Computed values

Compound, Case, Theory, Remark, ⁷⁵As nuclear quadrupole coupling constant [MHz], Asymmetry parameter η, Integrated spin magnetization in the atom's Voronoi volume [electrons], Site-projected net spin of s character (PAW sphere) [electrons], l = 1 component of the spin population in the atom's PAW sphere [electrons], Atomic d spin population ρd (PAW sphere) [electrons]
gallium arsenide (GaAs), "gallium–nitrogen complex (Ga_As–N_As), charge 0, spin 1, about Cs symmetry, nucleus: As with 4 Ga at 2.45 to 2.47 Å, 4.02 Å from the atom with the most spin, mean of 2 alike, the higher in isotropic coupling's size of 2 such", HSE06, the ground state is unsure, 21.8, 0.47, 0.052, 0.003, 0.026, 0.001